DFT results

At the MVS level, the (010) face of Rh2Ta (Cmmm, no. 65) (thickness t = 11.9 Å) shows a N(E) within ~0.2 eV of EF of 0.537 states/eV per atom.
According to HSE06, neutral V_O in Cu4La4O4SSe3 (P4mm, no. 99) (32-site supercell, all Δμ = 0 relative to the elemental phases) (remark: doubtful: it includes the strain energy of another functional's geometry) has a formation energy E_f of 6.33 eV.
According to r2SCAN, neutral V_F (next to 1 Ga) in Ag2CrF8Ga (Cmmm, no. 65) (supercell of 24 atoms) has a net spin magnetisation per cell of 6.938 μ_B and a maximum site-projected spin moment of 2.535 μ_B.
At the r2SCAN level, C2GeSi5 (P3m1, no. 156) shows a N(E) within ~0.4 eV of EF of 0.171 states/eV per atom.
At the HSE06 level, a neutral Mg vacancy (next to 4 Ga and 8 Mg) in Mg5In2Ga (C2/m) (32-atom cell) shows a N(E) within ~0.4 eV of EF of 0.330 states/eV per atom.
At the MACE-MPA-0 (machine-learned potential) level, neutral Zr_Hf in HfZr2 (P6/mmm, no. 191) (36-atom host supercell, Zr-rich regime) shows a formation energy E_f of 0.08 eV.
According to HSE06, neutral Pb_i in Pb8S7Se (Cmmm, no. 65) (supercell of 32 atoms) has a calculated E_gap (HOMO-LUMO) of 0.082 eV.
At the PBEsol level, C2CrMo3N2 (P3m1, no. 156) shows a lowest ω_opt(Γ) (< 0 if imaginary) of 138.4 1/cm.
According to PBEsol, neutral Fe_Pd in Co2FeNi4Pd (P-4m2, no. 115) (32-site supercell, all Δμ = 0 relative to the elemental phases) has a formation energy E_f of -0.10 eV.
At the MS1 level, the (100) face of CuInNi2 (I4/mmm, no. 139) (thickness t = 7.7 Å) (remark: doubtful: it includes the strain energy of another functional's geometry) shows a surface energy of 1.66 J/m2.
At the r2SCAN level, LaY3Te4O4 (C2) shows an average distance d_avg from La to the 4 nearest atoms of 2.470 angstrom and an average distance d_avg from Y to the 4 nearest atoms of 2.356 angstrom.
At the LDA level, neutral Ga_P (site 7 of 7) in Ga4In3P7 (R3m, no. 160) (42-site supercell, all Δμ = 0 relative to the elemental phases) (remark: doubtful: it includes the strain energy of another functional's geometry) shows a formation energy E_f of 2.02 eV.